Calculated properties

| compound | symmetry | functional | highest magnetic moment on any atom [Bohr magnetons] | magnetization [T] | energy of the lowest non-ferromagnetic order relative to the ferromagnetic state [meV per magnetic atom] |
|---|---|---|---|---|---|
| Rb2KAgF6 | P21/c | r2SCAN meta-GGA | 0.96 | 0.00 | -1 |